{"compound": "interstitial N at the coincidence interface of Si-terminated CoSi2(111) with two sheets of graphene", "system": "most stable site, one solute atom per 1.10 nm², matched at 3:7 surface cells, rotated by 10.9°, graphene strained by 0.1% and 0.1%", "method": "r²SCAN+rVV10", "remark": "an idealized interface, with no sites tried inside the graphene", "shortest N-Si distance from the solute [Å]": 1.68, "shortest N-Co distance from the solute [Å]": 1.88, "Bader charge of the N solute [e]": -2.00, "Hirshfeld magnetic moment of the N solute [μB]": 0.00, "Voronoi volume of the N solute [Å³]": 12.3}
{"compound": "interstitial nitrogen at the (103)/[010] symmetric tilt boundary in WSi₂ (C11b structure)", "system": "lowest-energy site, one solute atom per 1.00 nm²", "method": "r2SCAN", "shortest N-Si distance from the solute [Å]": 1.74, "shortest N-W distance from the solute [Å]": 2.12, "Bader charge of the N solute [e]": -2.21, "Voronoi volume of the N solute [Å³]": 8.7}